First-principles data

formula, symmetry, system, theory, remark, result, measured
Nb2Pt3Co3, P-4m2, -, GGA-PBEsol, -, formation energy -0.4 eV/atom, -
Cd2Sn2AsP3, Fmm2, -, PET-OMAD-S (machine-learned potential), -, volume 26 Å³/atom, -
RbI, Pm-3m, on the lattice of CsI, r²SCAN, -, computed smallest direct gap 4.024 eV, "unstrained RbI (rocksalt, Fm-3m): band gap = 6.1 eV"
NiV2S4, "C2/m, #12", under +3.38% shear between [100] and [010], GGA-PBE, -, computed band gap 0.0 eV, -
α-cristobalite SiO2, "P43212, #96", "ε_[110] = -1%, uniaxial", GGA-PBE, -, "energy relative to the unstrained cell 0.357 meV/atom; uniaxial stress, positive in tension -0.547 GPa", -
ε-FeSi, P213, -1% uniaxial strain along [001], SevenNet-0 (machine-learned potential), -, "energy relative to the unstrained cell 0.479 meV/atom; uniaxial stress, positive in tension -1.418 GPa", -
Sn2CGe, "P-4m2, #115", -, PET-OMAD-S (machine-learned potential), without LO-TO splitting, highest zone-center phonon frequency 485 cm-1, -
NbW3Se8, "Pm, #6", -, rev-vdW-DF2, -, volume 21 Å³/atom, -
ordered Ga0.8Al0.2P0.2As0.8, "R3m, #160", "+2% biaxial strain parallel to (0001), zero out-of-plane strain", GGA-PBEsol, -, "energy relative to the unstrained cell 9.192 meV/atom; mean in-plane stress, positive in tension 3.307 GPa", -
HfSiO4, "P2, #3", -, MACE-MPA-0 (machine-learned potential), -, formation energy -3.2 eV/atom, "HfSiO4 (hafnon (zircon structure), I41/amd): formation enthalpy = -2050.6 kJ/mol (298 K, drop solution calorimetry)"
ordered Mg0.25Cd0.25Zn0.5O, "P3m1, #156", ε_biax = -0.5% in the (0001) plane, LDA, -, mean electron effective mass 0.11 m_e, -
ordered Hf0.5Zr0.5O2, "P21/m, #11", -, PET-OMat-S+D3(BJ) (machine-learned potential), -, volume 11 Å³/atom, -
MnRh6Co, "P-6m2, #187", "-3.6% strain along the [1-100] axis, no transverse cell relaxation", GGA-PBE, -, mean distance to the nearest neighbour 2.610 Å; shortest distance from Mn to its first shell of neighbours 2.627 Å; longest distance from Mn to its first shell of neighbours 2.701 Å, -
rock-salt MgO, -, -, GGA-PBE, -, mean electron effective mass 0.34 m_e, -
ordered Ni3Ge0.5Si0.5, "P4/mmm, #123", "-3% biaxial strain parallel to (001), zero out-of-plane strain", GGA-PBEsol, -, "energy relative to the unstrained cell 33.42 meV/atom; mean in-plane stress, positive in tension -18.11 GPa", -
ordered Ge0.75Sn0.25, "P-4m2, #115", -, WC, -, density of states within about 0.2 eV of the Fermi level 0.068 states/eV per atom, -